DFT results

Q: What does r²SCAN give for a Mg_{Ga} center (next to 1 As and 3 P) in InGa2PAs2 (space group P3m1) (sublattice concentration 1/8)?
A: The calculated largest gap near EF is 0.700 eV and the calculated gap between the highest occupied and lowest unoccupied levels is 0.000 eV.